Computed values

DFT-LDA gives the In2AlPSb2 (100) surface (I-4m2, No. 119) (8.8 Å film) an electron affinity (EA) of 4.13 eV.
r2SCAN+D3(BJ) predicts that the scheelite-type ScVO4 (001) surface (10.5 Å film) has an electron affinity (EA) of 5.33 eV.
DFT (r2SCAN) gives the Sc2Te3 (010) surface (P2_1/m, No. 11) (6.1 Å film) an electron affinity (EA) of 4.41 eV.
SG4 predicts that the RaGaAs (11-20) surface (P3m1, No. 156) (8.7 Å film) has an electron affinity (EA) of 2.70 eV.
HSEsol+SOC gives the half-Heusler ZrNiGe (110) surface (F-43m, No. 216) (4.1 Å film) an electron affinity (EA) of 3.45 eV.
BEEF-vdW predicts that the (001) surface of SiGe (Fmmm) (14.6 Å film, hydrogen-capped) has an electron affinity (EA) of 3.99 eV.
DFT (r2SCAN) gives the α-TeO2 (100) surface (P4_12_12, No. 92) (12.1 Å film) an electron affinity (EA) of 2.61 eV.
DFT-LDA gives a two-dimensional crystal of Ge2Bi2S5 (P-3m1, No. 164) (1 layer) an electron affinity (EA) of 5.35 eV.
DFT (r2SCAN) gives the (11-20) surface of Cd4HgSe5 (R3m) (6.5 Å film) an electron affinity (EA) of 4.17 eV.
DFT (r2SCAN) predicts that the Ca2CuF8 (100) surface (C2/m, No. 12) (4.4 Å film) has an electron affinity (EA) of 6.16 eV.
HSE06+D3 gives a two-dimensional crystal of HRhS2 (Pmn2_1, No. 31) (2 layers) an electron affinity (EA) of 4.50 eV.
mBEEF predicts that a two-dimensional crystal of NpO2F2 (R-3m, No. 166) (1 layer) has an electron affinity (EA) of 7.52 eV.
hybrid DFT (HSE06) predicts that the Ba3In2O4S2 (101) surface (I4/mmm, No. 139) (4.2 Å film) has an electron affinity (EA) of 3.37 eV.
hybrid DFT (HSE06) gives the CuMoO4-III (001) surface (P-1, No. 2) (5.8 Å film) (remark: not the ground state) an electron affinity (EA) of 5.74 eV.
DFT (PBEsol) predicts that the LaAlO3 (001) surface (C2/c, No. 15) (11.3 Å film) has an electron affinity (EA) of 1.54 eV.
HISS predicts that the Ga2V2O7 (110) surface (C2/m, No. 12) (9.7 Å film) has an electron affinity (EA) of 4.40 eV.